{"formula": "amorphous InGaZnO4 of low density (4.75 g/cm³)", "case": "O atom (bonded to 3 In; 2.66 Å from the defect) at an O vacancy holding one H (charge -1; as H on metal; the missing O was bonded to 3 In; nearest metals In at 1.6 Å, In at 1.9 Å, In at 2.1 Å, Zn at 3.0 Å and Zn at 3.3 Å)", "xc": "LAK on r2SCAN geometries", "remark": "such values missed their lab check; a learned potential made the glass; it may ionize in a larger cell; metals trap two of the electrons, and in HSE06 such forms are almost never as stable as charge +1", "¹⁷O quadrupolar coupling constant C_Q [MHz]": -2.92}